Calculated properties

[r2SCAN] Hf₃B₂C₂ (R3̄m, #166): ΔE_f = -1.04 eV/atom
[r2SCAN+U] Lu2Mo2O7 (I41/a): magnetization M = 0.36 Bohr magnetons per atom
[r2SCAN] CaSc2O4 (Pnma): shear modulus G = 92 GPa, tensile modulus = 231 GPa
[strained cells' levels (r2SCAN, without spin-orbit coupling)] ilmenite-type CuVO₃ (R3̄, #148): hole deformation potential = 1.7 eV
[HSE06, on the structure from r2SCAN+U, of the electrons alone, at long wavelengths] TaMoO4 (I41md): refraction index = 2.378, optical birefringence = 0.114
[HSE06] PNS (P2₁2₁2₁, #19): calculated energy gap = 3.91 eV
[anisotropic Eliashberg theory in PBEsol] Li2AlB2 (R-3m): superconducting critical temperature T_c (anisotropic Migdal–Eliashberg) = 24.0 K
[AMSET (on r2SCAN's bands)] YCdSnSbO7 (Imma), wavelength: 248, thickness: 2000, diameter: 50, bias: 3, gap: HSE06, bands: semilocal: μ_e in the photodiode = 86.1 cm²/Vs, mobility μ_p of holes in the photodiode material = 2.7 cm²/Vs
[a photodiode's simulation (drift-diffusion, with HSE06's gap and AMSET on r2SCAN's bands)] TlAl₂As₃ (Cc, #9), wavelength: 630, thickness: 600, diameter: 10, bias: 0.5, gap: HSE06, bands: semilocal: PD bandwidth = 65.16 GHz, quantum efficiency at a wavelength of 630 nm = 99 %, product of 3 dB bandwidth and QE = 64.20 GHz, photodiode saturation current density = 10650.9 A/cm²
[HSE06] TlPbAl₃SiO₈ (Pc, #7), temperature: 300: BTE-predicted c-direction phonon thermal conductivity κ_ph at 300 K in HSE06 = 1.26 W/m-K
[r2SCAN's bands fitted to HSE06's (with spin-orbit coupling)] Ag₂ZnSnTe₄ (I4̄, #82), temperature: 900, bands: hse06, carriers: holes, doping: 19: HSE06 band gap of the underlying bands, including spin–orbit coupling = 0.69 eV
[r2SCAN] Be₂TeSe (I4̄2d, #122), temperature: 300: r2SCAN Boltzmann-transport lattice thermal conductivity κ_l along the best-conducting direction at 300 K = 43.59 W/m-K, average lattice thermal conductivity κ_L at 300 K without isotope scattering (Boltzmann transport equation, r2SCAN) = 65.67 W/m-K, four-phonon scattering rate of heat-carrying phonons normalized to their total rate at 300 K (Boltzmann equation, r2SCAN functional) = 6.0 %, phonon MFP at 50% of cumulative κ_L at 300 K from the Boltzmann transport equation with r2SCAN = 170.0 nm, κ_L along a at 300 K (BTE, r2SCAN) = 41.80 W/m-K, b-axis κ_l at T = 300 K obtained by solving the BTE with the r²SCAN functional = 41.80 W/m-K
[r2SCAN+rVV10] CuBe3AlTe5 (P1): density = 5.17 g/cm3, energy relative to competing phases = 15 meV/atom, atomization energy per atom = 3.61 eV/atom
[r2SCAN+rVV10] Nb₃O₅F₄ (C2/m, #12): K_0 = 128 GPa
[the Bethe-Salpeter equation (on r2SCAN's bands)] Y4CoSc3W4O24 (P1): Bethe-Salpeter binding energy E_b of the first singlet exciton = 1.620 eV, energy of the first non-dark singlet exciton relative to the lowest singlet = 1320 meV, energy of the lowest singlet exciton relative to the lowest triplet = 644.8 meV
[HSE06, with r2SCAN's spin-orbit correction] NaSr2SbS4 (Cm), wavelength: 580, thickness: 500, diameter: 5, bias: 0, gap: HSE06, bands: semilocal: calculated photodiode band gap = 1.95 eV